Crystal  Symmetry  Case  Theory  Remark  Result
trigonal RuBaSbO₆  P312  -  HSE12s  -  calculated Eg 2.45 eV
monoclinic Ru₂PtCuCo₂Si₆  Pm  -  MACE-MPA-0 (machine-learned potential)  doubtful: it relaxed to a cell whose proportions differ from the given one's by over 8%  minimum optical phonon frequency ω_min at the Γ point (imaginary modes negative) 56.45 1/cm
CrWO₆  -  ultrathin sheet  r²SCAN  -  avg. NN distance rNN 1.719 Å; thickness excluding van der Waals radii 6.135 Å; a-axis lattice constant 3.572 Å; lattice parameter b 3.860 Å; mean bond length between the Cr site and its 5 nearest neighbours 1.845 Å
orthorhombic CoPtFe₅Mn  Amm2  at 2.5 gigapascals  TASK  -  DOS within ~0.2 eV of EF 0.459 states/eV per atom; spin polarization near the Fermi level -47.91 %; maximum spin magnetic moment on a single atom 3.558 Bohr magnetons
hexagonal CaZnOS (calcium zinc oxysulfide)  P6₃mc  -  GGA-PBEsol  -  ΔHf -1.93 eV/atom
orthorhombic RhSr₂CaO₅  Immm  -  GGA-PBEsol  -  V/N 14.0 Å³/atom
C4H5NO4Se  P-1  -  HSE06+D3(BJ)  doubtful  harmonic average of the effective mass of holes over crystal directions 6.650 m_e
tetragonal PbSiN₂  I-42d  -  SCAN+rVV10  -  V/N 13.4 Å³/atom